{"formula": "clean Si(100)-p(2×2) surface with asymmetric dimers", "case": "surface Si atom (bonded to 3 Si, and to O of the adsorbate; 0.4 Å below the adsorbate-free surface's top heavy atom) beside intact adsorbed acetone, coverage 0.85 per nm²", "xc": "PBEsol ΔSCF on r2SCAN+rVV10 geometries", "Si 2p3/2 BE (vs. E_vac of the adsorbate-free surface, one-point calibration to experiment) [eV]": 104.68, "binding energy offset of the silicon 2p3/2 photoemission peak from the substrate's own peak [eV]": 0.34}
{"formula": "bare CoSi2(111), ending in a Si-Co-Si trilayer", "case": "surface Si atom (bonded to 3 Co and Si, and to N of the adsorbate; 0.1 Å above the adsorbate-free surface's top heavy atom) beside reacted SiH3(NEt2) (split into C4H12NSi (on Co and Si) and H (on Co and Si)), coverage 0.91 per nm²", "xc": "RPBE ΔSCF on r2SCAN+rVV10 geometries", "remark": "its lab check passed, but had no case like this; other products may be lower", "EB(Si 2p3/2) (EF = 0, calibrated to one experimental line) [eV]": 99.61, "binding energy offset of the silicon 2p3/2 photoemission peak from the substrate's own peak [eV]": 0.11}
{"formula": "dehydrated amorphous SiO₂ surface exposing strained silicon atoms and bearing 1.4 free OH groups per square nanometer", "case": "surface Si atom (bonded to 3 O, and to O of the adsorbate; 1.0 Å below the adsorbate-free surface's top heavy atom) beside reacted acetic acid (split into C2H3O2 (on Si) and H (on O)), coverage 0.69 per nm²", "xc": "r2SCAN ΔSCF on r2SCAN+rVV10 geometries", "remark": "its lab check passed, but had no case like this; one small patch, and a learned potential made the glass; the surface is metastable, as it has a lower form; other products may be lower", "Si 2p3/2 BE (vs. E_vac of the adsorbate-free surface, one-point calibration to experiment) [eV]": 109.58, "binding energy offset of the silicon 2p3/2 photoemission peak from the substrate's own peak [eV]": 0.77, "initial-state Si 2p3/2 chemical shift referenced to the substrate signal [eV]": 0.72, "core-hole screening contribution to the Si 2p3/2 BE shift relative to the substrate signal [eV]": 0.05}
{"formula": "clean (010) face of orthorhombic NiSi (Pnma, shortest axis b)", "case": "surface Si atom (bonded to 4 Ni and Si, and to Cl of the adsorbate; 0.1 Å above the adsorbate-free surface's top heavy atom) beside adsorbed atomic Cl, coverage 0.89 per nm²", "xc": "PBEsol ΔSCF on r2SCAN+rVV10 geometries", "remark": "its lab check passed, but had no case like this; the thin slab distorts; the surface is metastable, as it has a lower form", "EB(Si 2p3/2) (EF = 0, calibrated to one experimental line) [eV]": 100.02, "binding energy offset of the silicon 2p3/2 photoemission peak from the substrate's own peak [eV]": 0.25}
{"formula": "amorphous InGaZnO₄ with a surface OH density of 6.9 nm⁻²", "case": "Si atom (in H3OSi; bonded to 2 H and O, and to O of the surface) of the adsorbed product of the step O-SiH3* + H2O → O-SiH2(OH)* + H2 (earlier: SiH3(NiPr2) binds at O-H and loses NiPr2 as HNiPr2), coverage 0.86 per nm²", "xc": "r2SCAN ΔSCF on r2SCAN+rVV10 geometries", "remark": "its lab check passed, but had no case like this; one small patch, and a learned potential made the glass; the surface is metastable, as it has a lower form; the product may have lower forms", "Si 2p3/2 BE (vs. E_vac of the adsorbate-free surface, one-point calibration to experiment) [eV]": 106.23}
{"formula": "bare cubic TaN(100), distorted", "case": "Si atom (bonded to N and 3 C; one of 2 alike) of intact adsorbed SiMe3(NHSiMe3), coverage 0.65 per nm²", "xc": "RPBE ΔSCF on r2SCAN+rVV10 geometries", "remark": "its lab check passed, but had no case like this; the thin slab distorts; the surface is metastable, as it has a lower form; the slab is probably too thin, so it may be 0.4 eV off; at best metastable, as a reacted form is lower; the hole is probably overscreened in this small cell", "EB(Si 2p3/2) (EF = 0, calibrated to one experimental line) [eV]": 102.41}
{"formula": "OH-terminated m-HfO₂(-111) (terminal OH: 2.3 nm⁻², bridging OH: 2.3 nm⁻²)", "case": "Si atom (in C3H9Si; bonded to 3 C, and to O of the surface) of reacted SiMe3(OMe) (split into C3H9Si (on O) and CH3O (on Hf)), coverage 0.76 per nm²", "xc": "PBEsol ΔSCF on r2SCAN+rVV10 geometries", "remark": "its lab check passed, but had no case like this; other products may be lower", "Si 2p3/2 BE (vs. E_vac of the adsorbate-free surface, one-point calibration to experiment) [eV]": 106.13}
{"formula": "pristine Si₀.₅Ge₀.₅(100) with buckled dimers in a p(2×2) arrangement", "case": "surface Si atom (bonded to Si and 2 Ge; 0.9 Å below the surface's top heavy atom; one of 2 alike)", "xc": "PBEsol ΔSCF on r2SCAN+rVV10 geometries", "remark": "one random arrangement of the alloy; less sure, as electrons probably drifted into a level that the hole pulls down", "silicon 2p3/2 ionisation energy referred to the vacuum level and calibrated against one measured line [eV]": 104.37, "binding energy offset of the silicon 2p3/2 photoemission peak from the substrate's own peak [eV]": 0.08}
{"formula": "bare AlN(10-10)", "case": "Si atom (in C2H7Si; bonded to H and 2 C, and to N of the surface) of reacted SiHMe3 (split into C2H7Si (on Al and N) and CH3 (on Al)), coverage 1.08 per nm²", "xc": "HSE06 ΔSCF on r2SCAN+rVV10 geometries", "remark": "its lab check passed, but had no case like this; other products may be lower", "Si 2p3/2 BE (vs. E_vac of the adsorbate-free surface, one-point calibration to experiment) [eV]": 106.17}
{"formula": "pristine (0001) facet of β-phase Si₃N₄", "case": "surface Si atom (bonded to 3 N, and to Cl of the adsorbate; 0.3 Å below the adsorbate-free surface's top heavy atom; one of 2 alike) beside intact adsorbed SiCl4, coverage 0.67 per nm²", "xc": "PBEsol ΔSCF on r2SCAN+rVV10 geometries", "remark": "its lab check passed, but had no case like this; the surface is metastable, as it has a lower form; at best metastable, as a reacted form is lower", "Si 2p3/2 BE (vs. E_vac of the adsorbate-free surface, one-point calibration to experiment) [eV]": 106.98, "binding energy offset of the silicon 2p3/2 photoemission peak from the substrate's own peak [eV]": 0.25}
{"formula": "bare, unpassivated (001) surface of the C54 polymorph of TiSi₂", "case": "surface Si atom (bonded to 4 Ti and Si, and to Hf of the adsorbate; level with the adsorbate-free surface's top heavy atom; one of 2 alike) beside intact adsorbed Hf(NMe2)4, coverage 0.64 per nm²", "xc": "PBEsol ΔSCF on r2SCAN+rVV10 geometries", "remark": "its lab check passed, but had no case like this; the thin slab distorts; the surface is metastable, as it has a lower form", "EB(Si 2p3/2) (EF = 0, calibrated to one experimental line) [eV]": 99.20, "binding energy offset of the silicon 2p3/2 photoemission peak from the substrate's own peak [eV]": 0.04}
{"formula": "adsorbate-free Cu(100)", "case": "Si atom (in SiH2; bonded to 2 H, and to 4 Cu of the surface) of reacted SiH4 (split into SiH2 (on Cu) and 2 × H (on Cu)), coverage 0.99 per nm²", "xc": "r2SCAN ΔSCF on r2SCAN+rVV10 geometries", "remark": "its lab check passed, but had no case like this; other products may be lower", "EB(Si 2p3/2) (EF = 0, calibrated to one experimental line) [eV]": 100.04}
{"formula": "amorphous Al₂O₃ with a surface OH density of 7.2 nm⁻²", "case": "Si atom (bonded to H and 3 N) of intact adsorbed SiH(NMe2)3, coverage 0.90 per nm²", "xc": "HSE06 ΔSCF on r2SCAN+rVV10 geometries", "remark": "its lab check passed, but had no case like this; one small patch, and a learned potential made the glass; the surface is metastable, as it has a lower form", "Si 2p3/2 BE (vs. E_vac of the adsorbate-free surface, one-point calibration to experiment) [eV]": 107.13}